Simulation summary

Compound	System	Theory	Remark	Al 2p3/2 core-level shift with respect to the substrate line [eV]
clean (0001) face of Al$_2$O$_3$ in the alpha phase	surface Al atom (bonded to 3 O, and to I of the adsorbate; 0.5 Å above the adsorbate-free surface's top heavy atom) beside reacted TiI4 (split into I3Ti (on Al and O) and I (on Al)), surface concentration Γ = 0.73 nm⁻²	PBEsol ΔSCF on r2SCAN+rVV10 geometries	its lab check passed, but had no case like this; other products may be lower	-0.80